Computed values

MACE-MPA-0 (machine-learned potential) gives CsRbNaYCl6 (F-43m) (-0.8% biaxial strain in the (001) plane) an E_strain of 0.572 meV atom⁻¹ and a half-trace of the in-plane stress tensor (compression negative) of -0.367 GPa.